According to GGA-PBEsol, Ba2PbSrO4 (Cmmm, orthorhombic) (remark: doubtful: the cell and its end members may not have kept one structure) has a mixing enthalpy with respect to Cmmm Ba3SrO4 and Cmmm Pb3SrO4 of -7.752 meV per atom.